First-principles data

Crystal; Theory; Ru-C distance (new bond in the first product) [Å]; Ru-C Mayer bond order (new bond in the first product); Hirshfeld charge on the Ru in the first product [e]; Al-C distance (new bond in the second product) [Å]; Al-C Mayer bond order (new bond in the second product); Hirshfeld charge on the Al in the second product [e]
the gas-phase ligand exchange Ru(EtCp)2 + Al(CH3)3 → Ru(EtCp)(CH3) + Al(EtCp)(CH3)2; ωB97X-D3(BJ); 2.06; 0.93; 0.36; 2.25; 1.87; 0.48